| Crystal | System | Method | TS bond length of the new Sn-Ge bond [angstrom] | TS bond length of the new Sn-H bond [angstrom] | TS bond length of the scissile Ge-H bond [angstrom] | Lower limit on νi of the TS imaginary mode [1/cm] |
|---|---|---|---|---|---|---|
| H-saturated Si(001)-(2×1) surface | reaction SnCl2(g) + H* → SnHCl2* (insertion in a surface bond) at a surface Ge atom next to Ge, 2.36 nm² supercell | r²SCAN+rVV10 | 2.74 | 1.89 | 2.12 | 253 |